* W (space group Im-3m), interstitial helium atom at a ⟨100⟩-type edge dislocation, b = ⟨100⟩, ξ ∥ ⟨011⟩, (011) glide plane, defect repeated periodically every 8.9 Å along the line: GGA-PBEsol shortest interatomic distance to He in the bulk crystal 1.87 Å, Löwdin atomic charge on He (bulk) 0.25 e